| Compound | Space group | Functional | D(E) averaged from about 0.2 eV below to about 0.2 eV above EF [states/eV per atom] |
|---|---|---|---|
| hexagonal Rh2Ge | P-62m | hybrid DFT (HSE06) | 0.554 |